First-principles data

bulk diffusion of Mo in Ru
functional: RPBE
remark: the same calculation in r2SCAN missed its lab check
migration barrier of the Mo_Ru–V_Ru complex: 2.25 eV